First-principles data

1. BaIn2 [Imma, No. 74], r2SCAN-optimized geometry with lattice parameters a < b < c: r2SCAN + Boltzmann transport with a constant mean free path (remark: not checked against measurements) [ρ(B) − ρ(0)]/ρ(0) (orbital, B ⊥ J, mean of three axes, Bλ = 100 T nm) 4.2 %, [ρ(B) − ρ(0)]/ρ(0) (orbital, B ⊥ J, mean of three axes, Bλ = 1000 T nm) 140 %, relative resistivity change from orbital motion in a longitudinal magnetic field, averaged over three axes at Bℓ = 100 T nm 2.0 %, relative resistivity change from orbital motion in a longitudinal magnetic field, averaged over three axes at Bℓ = 1000 T nm 33 %
2. O-loss channel forming SeOCl⁻ in DEA to gaseous SeO2Cl: B2GP-PLYP-D3(BJ)//ωB97X-D3(BJ) (remark: not checked against measurements; a ground state's spin is unsure) 0 K thermochemical limit for the reaction 0.17 eV
3. aminated (001)-oriented monoclinic HfO2 with surface densities of 3.8 nm⁻² for bridging NH2 and 3.8 nm⁻² for bridging OH, surface Hf atom (bonded to 5 O and N, and to N of the adsorbate; 1.2 Å below the adsorbate-free surface's top heavy atom) beside intact adsorbed aniline, coverage 0.95 × 10¹⁴ cm⁻²: PBEsol ΔSCF on r2SCAN+rVV10 geometries (remark: its lab check passed, but had no case like this; the surface is metastable, as it has a lower form; its calibration, in a metal, may not carry over; less sure for a transition metal in a compound) Hf 4f7/2 XPS peak position on a binding-energy scale zeroed at the adsorbate-free surface's vacuum level and calibrated with one measured line 20.19 eV
4. gas-phase ion-pair formation e⁻ + RhCp(thf) → RhCp⁻ + THF⁺ + e⁻, thf: tetrahydrofuran: ωB97M-V//ωB97X-D3(BJ) (remark: not checked against measurements) 0 K thermochemical limit for the reaction 9.47 eV
5. gas-phase dissociative ionization e⁻ + Si(NEtMe)(OMe)2 → Si(OMe)2⁺ + NEtMe + 2 e⁻: PBE0-D3(BJ)//ωB97X-D3(BJ) (remark: not checked against measurements) 0 K thermochemical limit for the reaction 10.37 eV
6. bare (0001) surface of α-Al2O3, reaction AlCl3(NH3)2* + 3 H* (on O) → Al vacancy holding 3 H + AlCl3(NH3)2(g) at a top Al atom (originally bonded to 3 O), 1.37 nm² surface cell: RPBE//r2SCAN+rVV10 (remark: not checked against measurements; a state may be metastable) desorption energy of the volatile etch product 1.72 eV
7. Al atom dissolved interstitially in amorphous MgSiO3, electron chemical potential at midgap: HSE06 on r2SCAN geometries (remark: not checked against measurements; a learned potential made the glass) thermodynamically stable charge state 3 e
8. Al-substituted polar orthorhombic HfO2 with Al on 6.25% of cation sites and 1.56% of the O sites vacant to compensate it, Hf30Al2O63 SQS (one configuration), (001) film strained biaxially by -3%, collective polarization reversal with role reversal of polar and spacer layers: r2SCAN+rVV10 anion switching displacement relative to the cations (mean) 0.526 Å, effective charge of an anion over its travel -2.05 e
9. a rearranged form of amorphous InGaZnO4 with OH, after replacing 6.9 OH per nm² by Cl, 1.16 nm² cell: r2SCAN+rVV10 (remark: a rebuilt layer, which a real surface needn't reach; from a provisional projection; one patch of a glass that a learned potential made) ICOHP_avg,before of retained Zn–O back bonds for surface Zn that ends up bonded to 2 added Cl -1.66 eV, back-bond strength as mean ICOHP after modification, intact Zn–O bonds of surface Zn bonded to 2 added Cl -1.60 eV
10. decomposition of surface-bound PF2 to PF* and F* on Ru/Si-terminated CsCl-type RuSi (110): RPBE//rev-vdW-DF2 forward barrier Ea,fwd, referenced to the adsorbed reactant 0.86 eV
11. the gas-phase dissociative ionization e⁻ + GaH(OMe)2 → GaH(OMe) + OCH3⁺ (rearranged) + 2 e⁻: ωB97M-V//ωB97X-D3(BJ) (remark: not checked against measurements) 0 K thermochemical limit for the reaction 10.97 eV
12. one manganese atom on an unsupported 1H-NbS2 monolayer with a pair of sulfur vacancies stacked directly above one another in the two faces, as adsorbed: rev-vdW-DF2 net Bader charge of Mn 0.55 e, site-projected moment of Mn (Hirshfeld scheme) 3.99 Bohr magnetons, total magnetic moment 4.08 Bohr magnetons, minimum Mn–S separation 2.34 Å, minimum Mn–Nb separation 2.72 Å
13. ordinary In–O bond in the vicinity of the interface of amorphous HfO2 on amorphous In2O3, 0.5 Å into the amorphous In2O3 from interface 1, total charge 0, reaction: among the atoms of In-O + H2, a step that breaks In-O, In-O, In-O, In-O, In-O, In-O and H-H and forms In-O, In-O, In-O, In-H, In-H, In-O, In-O, In-O and O-H: HSE06 + transition-state theory with a kT/h prefactor (remark: one path at one site in one model; a more direct path may be much lower; may include a change elsewhere in the stack; not checked against measurements) base-10 logarithm of the zero-point-corrected forward rate in s⁻¹ at 125 °C 2.3, base-10 logarithm of the zero-point-corrected forward rate in s⁻¹ at 400 °C 6.9, log10 kr (s⁻¹, ZPE-corrected, T = 125 °C) -7.9, log10 kr (s⁻¹, ZPE-corrected, T = 400 °C) 0.9
14. amorphous SiO2 with 4.1 OH per 100 Å² of surface, reaction O-H* + Hf(NMe2)4 → O-Hf(NMe2)3* + HNMe2 (Hf(NMe2)4 = tetrakis(dimethylamido)hafnium) at a full inhibitor layer of trimethoxy(phenyl)silane (bound by SiPh(OMe)3 + H* → SiC8H11O2* + CH4O; 2.1 per nm²), 1.45 nm² supercell: optB88-vdW//r2SCAN+rVV10 (remark: not checked against measurements; one patch of a glass that a learned potential made; the slab has a lower form; the top may be a constrained point on the way into the layer) apparent barrier (transition state vs. separated reactants) -0.44 eV, ΔE‡ (from the adsorbed state) 0.70 eV
15. Ti5Si3 [P63/mcm, No. 193], Ag at the Ti position (Ag_Ti), most stable of the symmetry-inequivalent sites, chemical-potential limits from the pure elements or the onset of spontaneous vacancies, other compounds neglected: optB86b-vdW on r2SCAN geometries (remark: not checked against measurements) defect formation energy of dissolved Ag, Ti-rich chemical potentials, bulk Ag reference 1.79 eV, defect formation energy of dissolved Ag, Si-rich chemical potentials, bulk Ag reference 0.55 eV
16. fluorite-type ScH2, crystal structure from r2SCAN: HSE06 + Boltzmann transport with a constant relaxation time (remark: the same calculation in r2SCAN missed its lab check on Hall coefficients for a constant mean free path) normal Hall coefficient at 295 K (low field, negative for n-type conduction) 0.079 ×10⁻¹⁰ m³/C